Computed values

orthorhombic MnCo4Al2Cd intermetallic [Pmmm] by hybrid DFT (HSE06) (remark: doubtful: the cell isn't fully relaxed) => density of states within about 0.2 eV of the Fermi energy 0.337 states/eV per atom, spin polarisation of the electronic states near the Fermi level -25.76 %, maximum atom-resolved spin moment 3.887 μ_B
tetragonal SrCaNb2O6 (strontium calcium niobium oxide) [I-42m] by MACE-MPA-0 (machine-learned potential) (remark: without LO-TO splitting) => maximum zone-center phonon frequency (no LO-TO splitting) 656 cm^-1
tetragonal RuSn2 intermetallic [I4/mcm], -1.6% uniaxial strain along [100] by DFT (r2SCAN) => density of states within about 0.2 eV of the Fermi energy 0.569 states/eV per atom, energy difference ΔE with respect to the unstrained lattice 2.909 meV per atom, σ (uniaxial, tension positive) -2.933 GPa
Sr2Ag2PSb [P-6m2], +4.5% biaxial strain in the (10-10) plane by DFT (r2SCAN) => volume 27.8 Å3/atom
monoclinic F6 N1 O2 P1 [C2/m] by rev-vdW-DF2 => formation energy from the elements -1.85 eV per atom
trigonal H1 Mg1 Ra1 Sb1 [P3m1], on the lattice of RaMgAsH by DFT-PBEsol => CBM effective mass 0.26 m_e
monoclinic Pb3Cd2S5 (lead cadmium sulfide) [C2/m] by mBJ => calculated bandgap energy 1.77 eV
rhombohedral zinc metasilicate (ZnSiO3) [R32], -1% biaxial strain in the (0001) plane by DFT-PBEsol => CBM effective mass 0.32 m_e
TlLi2BiCl6 [R-3], at 0.5 GPa by DFT (r2SCAN) => volume 28.2 Å3/atom
trigonal Al4 In2 N3 P3 [P3m1] by PET-OMat-S (machine-learned potential) => K0 96 GPa
orthorhombic Cu2 Ni1 Se4 Si1 [Pmn21] by MACE-MPA-0 (machine-learned potential) => volume 20.7 Å3/atom
VGe2 [P6222], +1% biaxial strain in the (0001) plane by DFT (r2SCAN) => energy difference ΔE with respect to the unstrained lattice 2.476 meV per atom, half-trace of the in-plane stress tensor (compression negative) 3.038 GPa